Calculated properties

A neutral O interstitial in Hf2Se3Te (space group C2/m) (24-atom cell, from the pure elements) was studied in HSE06+D3(BJ) (remark: doubtful: it includes the strain energy of another functional's geometry), where its E_f equals -1.59 eV.
A neutral O monovacancy (V_O) (4-fold site) in BaAlP2O8 (space group P-3m1) (36-site supercell, all Δμ = 0 relative to the elemental phases) was studied in WC (remark: doubtful: it includes the strain energy of another functional's geometry), where its E_f equals 0.65 eV.
Neutral Mo on the Be site (Mo_Be) (12-fold site) in Be12Mo (space group I4/mmm) (52-atom supercell, Mo-rich conditions) was studied in DFT (PBEsol), where its E_f equals 3.43 eV.
A neutral Te monovacancy (V_Te) (next to 3 Hg and 1 Zn) in HgZn3STe3 (space group P3m1) (32-site supercell, all Δμ = 0 relative to the elemental phases) was studied in r2SCAN meta-GGA, where its E_f equals 1.04 eV.
Within r2SCAN meta-GGA, neutral Na on the Lu site (Na_Lu) in NaCaLuH6 (space group P-6) (54-site supercell, all Δμ = 0 relative to the elemental phases) is found to have an E_f of 7.31 eV.
Neutral W on the Cr site (W_Cr) (next to 8 Cr) in WCr3 (space group Fm-3m) (32-atom supercell, W-rich conditions) was studied in DFT (PBEsol) (remark: doubtful), where its E_f equals 0.17 eV.
A neutral Ir monovacancy (V_Ir) in Nb3Ru7Ir2 (space group P-4m2) (48-site supercell, all Δμ = 0 relative to the elemental phases) was studied in r2SCAN meta-GGA, where its E_f equals 3.30 eV.
Within r2SCAN meta-GGA, neutral Hg on the Cd site (Hg_Cd) (next to 4 Te) in Cd4HgSeTe4 (space group Cm) (30-site supercell, all Δμ = 0 relative to the elemental phases) is found to have an E_f of 0.76 eV.